{"compound": "alpha-Al2O3", "system": "Mn-on-Al substitution, net spin 4 μB at charge 0 and 5 μB at charge -1", "method": "HISS", "remark": "this method missed its lab check", "(-/0) level relative to the valence band maximum [eV]": 4.23, "(-/0) level's depth below the conduction band minimum [eV]": 5.21}
{"compound": "amorphous In-Zn oxide (In:Zn = 2:1)", "system": "O atom (bonded to 2 In and 2 Zn at 1.96 to 2.30 Å), defect-free, quenched sample 8", "method": "r²SCAN with semicore states", "remark": "such values missed their lab check; a learned potential made the glass", "nuclear quadrupole coupling constant C_Q of ¹⁷O [MHz]": 1.87}
{"compound": "[Ru(CH2N5)2(H2O)4] dissolved in water", "system": "octahedral, singlet, ligand bound by 2 ring N; ligand, in any protonation state: 5-aminotetrazolate", "method": "ωB97M-V/SMD//B3LYP-D4 with no outer waters", "lowest Wiberg bond order from Ru to the ligand's ring N": 0.47, "highest Wiberg bond order from Ru to the ligand's ring N": 0.50, "minimum Ru–water Wiberg bond order": 0.23, "highest WBI among the Ru–H2O bonds": 0.30}
{"compound": "rupture of the B-O bond in the BSG cluster model BF2-OSi(OH)3 by HF with HCl (aq)", "system": "3 further explicit waters, etchant at 1 mol/L, its parts already together, associative path", "method": "r²SCAN-D4/SMD//B3LYP-D4", "remark": "this method missed its lab check; rough, as its top isn't a saddle", "Gibbs free energy of activation ΔG‡ at 25 °C for the greatest climb from the reactants or any previously reached minimum [kJ/mol]": 69.5, "log₁₀(k_TST/s⁻¹) per bond (25 °C, [preassociated etchant] = 1 M)": 0.6}
{"compound": "As1 Ga1", "system": "complex formed by the H interstitial and a S-on-As substitution, charge +1, spin 1/2, about C3v symmetry, nucleus: Ga with 4 As at 2.44 to 2.45 Å, 6.78 Å from the atom with the most spin, mean of 3 alike", "method": "HSE06", "remark": "this charge is never the stable one", "Voronoi spin population of the atom [electrons]": 0.015, "s-orbital spin population in the atom's PAW sphere [electrons]": 0.003, "spin-up minus spin-down p occupation in the atom's PAW sphere [electrons]": 0.007, "d-projected spin magnetization within the atom's PAW sphere [electrons]": 0.003}
{"compound": "4H-SiC", "space_group": "P63mc", "system": "Ag on Si's site, 4H polytype, charge -3, on the Si site with 4 C at 1.88 to 1.89 Å, atom: C with 3 Si at 1.79 Å and 1 Ag at 2.14 Å, 2.1 Å from the defect", "method": "r²SCAN ΔSCF", "remark": "such values missed their lab check", "C 1s XPS chemical shift vs. the equivalent site in the defect-free crystal [eV]": -2.33, "C 1s BE shift referenced to the mean over C sites in the pristine host [eV]": -2.31, "C 1s initial-state CLS vs. the equivalent site in defect-free bulk [eV]": -2.16, "screening contribution to the C 1s binding-energy shift with respect to the corresponding site in the pristine crystal [eV]": -0.17}
{"compound": "Ni1 Si1", "space_group": "Pnma, #62", "system": "MnP-type structure, axes b < a < c, in hydrostatic tension", "method": "r2SCAN", "remark": "not checked against measurements; not well converged with the k-mesh, so an early peak may not be real; in r2SCAN an instability sets in before the peak", "σ_ideal in hydrostatic tension (true stress, first peak) [GPa]": 25.4, "mean linear strain ε_eng at σ_peak [%]": 10, "ideal-strength-to-triaxial-modulus ratio σid/(3B)": 0.047}
{"compound": "interfacial Fe in the Mo(110)/Si3N4(0001) coincidence interface (beta polymorph of Si3N4)", "system": "one solute atom per 1.05 nm², matched at 15:2 surface cells, rotated by 19.5°, Si3N4 strained by 3.6% and 1.5%", "method": "r2SCAN", "remark": "not checked against measurements; an idealized interface, with no sites tried inside the Si3N4; the fracture surfaces are metastable; the parted face has a broken bond, near which the guest sits; includes a transfer of charge that parted faces wouldn't have", "surface segregation energy, substitutional solute in bulk Mo to the Si3N4 fracture surface, negative if bound [eV]": -1.80}
{"compound": "clean (111) surface of Cu2O", "system": "reacted MeSO3H (split into CH3O3S (on Cu) and H (on O)), coverage 0.81 per nm²", "method": "r²SCAN on r²SCAN+rVV10 geometries", "remark": "another termination may be more stable; the surface is metastable, as it has a lower form; includes a rearrangement of the slab; other products may be lower", "vacuum-level shift upon adsorption (vs. the adsorbate-free surface) [eV]": -0.52}
{"compound": "V2AlC", "space_group": "P63/mmc", "system": "Sb migration by the interstitial mechanism", "method": "RPBE on r²SCAN geometries", "remark": "not checked against measurements", "Em in the (001) plane [eV]": 1.46, "upper limit on the migration energy for diffusion in all three dimensions [eV]": 7.13, "dissolution energy of Sb at the rate-limiting saddle point (reference: bulk antimony) [eV]": 5.67, "relative energy of the true interstitial configuration, referenced to the most stable configuration with the atom on a host site [eV]": 1.44, "direct interstitial hopping barrier (no intermediate substitutional configuration) [eV]": 5.18}
{"compound": "interstitial H near the interface of Al2SiO5 on GaN(0001)", "system": "3.9 Å into the GaN from interface 1, the Ga face, (0001), of GaN against Al2SiO5, bonded to 1 N at charge +1, bonded to 3 Ga at charge -1", "method": "HISS", "remark": "one site in one model; the H stays a proton, with its electrons on the stack's own atoms; its depth differs with its charge; the same calculation in HSE06 missed its lab check", "effective correlation energy U_eff at charge state 0 [eV]": -1.34}
{"compound": "Rh(EtCp)(cod) adsorbed on Rh(100)", "system": "cod: 1,5-cyclooctadiene", "method": "detailed balance with unit sticking on optB88-vdW//rev-vdW-DF2", "remark": "the same calculation in rev-vdW-DF2 missed its lab check on binding energies; an adsorbed state has a lower form, perhaps behind a barrier", "lg(k_des/s⁻¹) at T = 200 °C": -3.6, "lg(k_des/s⁻¹) at T = 300 °C": 0.1, "lg(k_des/s⁻¹) at T = 400 °C": 2.7}
{"compound": "gaseous AsH2(NiPr2)", "system": "name: (diisopropylamino)arsine", "method": "binary-encounter-Bethe (BEB) theory on Hartree-Fock orbitals with an ωB97M-V threshold", "remark": "this method missed its lab check", "maximum total electron ionization cross section σ_max [Å²]": 22.6}
{"compound": "initially bare ZrN(100), after replacing 4.8 N per nm² by 2 O each", "system": "reaction N(surface) + 2 H2O(g) → 2 O(surface) + NH3(g) + 1/2 H2(g), 0.84 nm² cell", "method": "RPBE//r²SCAN+rVV10", "remark": "not checked against measurements; a rebuilt layer, which a real surface needn't reach", "average reaction energy from zero to this coverage [eV]": -1.99, "ΔEr averaged over the coverage interval starting at 2.4 nm⁻² and ending at this coverage [eV]": -2.39}
{"compound": "Mg_3/CH3–Si(111) (one CH3 on each top-layer Si atom)", "system": "lowest form found, unreacted with the surface", "method": "PBEsol", "remark": "the same calculation in r2SCAN+rVV10 missed its lab check", "Eb = [n E_adatom/slab − E_cluster/slab − (n − 1) E_slab]/n [eV]": 0.25, "energy cost of splitting off one atom as an isolated adatom [eV]": 0.55, "E_f/atom, referenced to the bulk metal [eV]": 1.42, "binding energy per atom relative to free atoms (positive = bound) [eV]": 0.30}
{"compound": "α-cristobalite SiO2(101) surface with 4.9 single silanol groups per nm²", "system": "band of the antisymmetric Hf-Cl stretch of Cl bonded to Hf (one mode per cell) at the reacting site after the step Zn-O-H* + HfCl4 → Zn-O-HfCl3* + HCl (earlier: ZnMe2 binds at O-H and loses Me as CH4, then H2O replaces the grafted group's Me with OH, releasing CH4), 1.6 nm² cell", "method": "PBEsol", "remark": "such values missed their lab check in r2SCAN+rVV10; the product may have lower forms; less sure, as it couples to atoms that were held", "wave number (harmonic) [cm-1]": 387}
{"compound": "V_O near the GeO2/Ge(001) interface, model 2", "system": "1.5 Å into the Ge from interface 1, total charge 0, reaction: Ge-Ge + H2O → Ge-OH + H-Ge", "method": "HISS", "remark": "one path at one site in one model; not checked against measurements", "ΔE‡ (forward) [eV]": 2.30}
{"compound": "amorphous InGaZnO4 (cooled at 3 K/ps)", "system": "random O atom, defect-free", "method": "LAK with a full core hole on r²SCAN geometries", "remark": "such values missed their lab check; a learned potential made the glass", "mean O K-edge absorption threshold energy over the 3 sites coordinated to 1 Ga and 3 Zn (defined at 0.25 Mb, 1 eV broadening, energy axis calibrated on the measured ZnO peak) [eV]": 532.27, "mean O K-edge absorption threshold energy over the 5 sites coordinated to 2 In and 1 Ga (defined at 0.25 Mb, 1 eV broadening, energy axis calibrated on the measured ZnO peak) [eV]": 531.74, "5-site average of the K-shell photoabsorption threshold Eth of O in a coordination environment of 2 In, 1 Ga and 1 Zn (0.25 Mb crossing, 1 eV smearing, calibrated to the experimental ZnO peak position) [eV]": 532.13, "mean O K-edge absorption threshold energy over the 3 sites coordinated to 2 In and 2 Zn (defined at 0.25 Mb, 1 eV broadening, energy axis calibrated on the measured ZnO peak) [eV]": 531.61, "mean O K-edge absorption threshold energy over the 3 sites coordinated to 3 In and 1 Zn (defined at 0.25 Mb, 1 eV broadening, energy axis calibrated on the measured ZnO peak) [eV]": 531.52}
{"compound": "a Si vacancy near the interface of SiO2 on Si(001) (model 3)", "system": "7.6 Å into the Si from interface 1, at a site bonded to 4 Si", "method": "r2SCAN", "remark": "one site in one model; shallow levels aren't counted", "charge state of lowest formation energy with EF at the silicon valence band edge [e]": 1, "stable charge state at the Si CBM [e]": -2}
{"compound": "one N atom on free-standing graphene with a six-atom hole (one ring) whose 6 rim atoms each carry one H", "method": "HSE06-D3(BJ) on r²SCAN+rVV10 geometries", "remark": "r2SCAN+rVV10 missed the one such barrier measured; bonds of the sheet break open; partly strain, at r2SCAN+rVV10's lattice constant", "ΔE‡ for passage through the sheet (from the landing site) [eV]": 0.95, "ΔE from the free atom to the saddle point for through-sheet diffusion [eV]": -0.36, "transition-state energy for crossing the sheet vs. ½ N2 [eV]": 4.51, "ΔETS (permeation, pristine-sheet adatom reference) [eV]": 0.05}
{"compound": "Mg1 O1", "system": "Zn-on-Mg substitution, charge +1, spin 1/2, about D2h symmetry, nucleus: O with 5 Mg at 2.09 to 2.11 Å and 1 Zn at 2.13 Å, 2.94 Å from the atom with the most spin, mean of 2 alike", "method": "HSE06", "principal component of A(¹⁷O) with the smallest absolute value [MHz]": -1.56, "principal component of A(¹⁷O) with the second-largest magnitude [MHz]": 6.66, "principal component of A(¹⁷O) with the largest absolute value [MHz]": 6.68, "core contribution to the ¹⁷O Fermi contact term [MHz]": 1.89}
{"compound": "Ta", "space_group": "Im-3m, #229", "system": "interstitial oxygen atom at a ⟨100⟩-type edge dislocation, Burgers vector ⟨100⟩, line along ⟨011⟩, glide plane (011), one defect per 9.3 Å of line", "method": "PBEsol", "shortest interatomic distance to O in the bulk crystal [Å]": 2.02, "Löwdin atomic charge on O (bulk) [e]": -0.49}
{"compound": "the reaction SiH2Cl2* → SiHCl2* + H* on Si-terminated MnP-type RhSi(011) (axes b < a < c) precovered with 8.8 Cl per nm²", "system": "1.58 nm² cell", "method": "optB88-vdW//rev-vdW-DF2", "remark": "the same calculation in rev-vdW-DF2 missed its lab check on clean surfaces' barriers", "energy barrier for the surface reaction from the adsorbed initial state [eV]": 0.95, "apparent activation energy relative to the gas-phase reactant [eV]": 0.51}
{"compound": "an O vacancy near the interface of La-doped HfO2/SiO2 on Si(001)", "system": "4.8 Å into the amorphous HfO2 from interface 2, the first interface of SiO2 with HfO2, total charge 0, reaction: the O vacancy + H2 → 2 H on its cations", "method": "RPBE + transition-state theory with a kT/h prefactor", "remark": "one path at one site in one model; the reactants have a lower arrangement; not checked against measurements", "log10 of the ZPE-corrected forward rate constant in s⁻¹ at 125 °C": 10.4, "log10 of the ZPE-corrected forward rate constant in s⁻¹ at 400 °C": 11.6}
{"compound": "Al(N(CH3)2) adsorbed on Al-terminated D023-ZrAl3(110)", "method": "RPBE//rev-vdW-DF2", "remark": "the same calculation in rev-vdW-DF2 missed its lab check", "formation energy w.r.t. Al(s) + CH4(g) + NH3(g) + H2(g) [eV]": 1.86}
{"compound": "ordered AlSb0.75As0.25", "space_group": "P-43m, #215", "system": "Ni interstitial, an ordered alloy", "method": "r²SCAN+rVV10 with HSE06 band edges", "remark": "a lower state may be missing; spin-orbit coupling matters here, and is left out; less sure for a partly filled d or f shell; a charge may not be stable", "(+/2+) level relative to the valence band maximum [eV]": 0.10, "(+/2+) level's depth below the conduction band minimum [eV]": 1.32, "(0/+) level relative to the valence band maximum [eV]": 0.29, "(0/+) level's depth below the conduction band minimum [eV]": 1.14}
{"compound": "amorphous InGaZnO_x (In/Ga/Zn molar ratio 5/1/6)", "system": "In atom (with a share of the trapped electrons; neighbours O at 2.11, 2.16, 2.22, 2.34 and 2.42 Å; nearest metal In at 2.90 Å; 2.87 Å from the defect) at interstitial H (charge -1; as a hydroxyl; nearest metals Zn at 2.3 Å, Zn at 2.4 Å, Zn at 2.5 Å, In at 2.9 Å and Zn at 2.9 Å)", "method": "LAK ΔSCF on r²SCAN geometries", "remark": "not checked against measurements; a learned potential made the glass; it may ionize in a larger cell; metals trap two of the electrons, and in HSE06 such forms are almost never as stable as charge +1; includes a lasting rearrangement of the glass; without the cell's charged background, about 0.2 eV higher per unit of positive charge", "indium 3d core-level binding energy minus its mean value in the film without defects [eV]": -0.46}
{"compound": "Mo", "space_group": "Im-3m", "system": "solute Ge on the (110) surface, unreconstructed, with the step along [1-11], on the vicinal (5 4 -1) surface with terraces 11.5 Å wide, one Ge per 8.1 Å of step, with Ge in place of a top-layer Mo atom in the terrace's middle", "method": "PBEsol", "height h above the ideal (unrelaxed) terrace [Å]": 0.14, "shortest germanium-molybdenum distance [Å]": 2.73}
{"compound": "amorphous InGaZnO_x (In/Ga/Zn molar ratio 1/1/2)", "system": "In atom (bonded to 5 O; 2.81 Å from the defect) at an O vacancy holding two H (charge +2; as one H on metal and a hydroxyl; the missing O was bonded to 1 In, 1 Ga and 2 Zn; nearest metals Zn at 2.0 Å, Zn at 2.0 Å, In at 2.2 Å, Ga at 2.4 Å and Zn at 3.4 Å)", "method": "r2SCAN", "remark": "such values missed their lab check, which had only other elements; a learned potential made the glass", "C_Q(¹¹⁵In) [MHz]": -289, "asymmetry parameter η of the electric field gradient tensor": 0.17}
{"compound": "C1 N1 Ti2", "space_group": "I41/amd, #141", "system": "Ti-vacancy-assisted migration of Ti-site Fe, an ordered alloy", "method": "r2SCAN", "remark": "this method missed its lab check; diffusion in real samples may be far faster", "diffusion activation energy at the equilibrium vacancy concentration, bulk Ti reference [eV]": 9.39}
{"compound": "free-standing α-PbO2-type (Pbcn) SnO2(100) slab with 3 cation layers", "system": "indexed on a 4.7 × 5.7 × 5.2 Å cell, bare", "method": "r²SCAN+rVV10", "remark": "not checked against measurements; the k-mesh can miss a band edge", "two-surface average ionization energy (IE) [eV]": 8.30, "mean of the top- and bottom-surface EAs [eV]": 6.43, "calculated VBM–CBM gap (counting any surface states) [eV]": 1.87}
{"compound": "m-HfO2", "system": "complex formed by interstitial O and a Ti-on-Hf substitution, charge +1, spin 1/2, about C1 symmetry, nucleus: Ti with 7 O at 1.88 to 2.28 Å, part of the defect, 2.96 Å from the atom with the most spin", "method": "HSE06", "remark": "not checked against measurements", "⁴⁷Ti QCC [MHz]": 10.6, "ηQ": 0.69}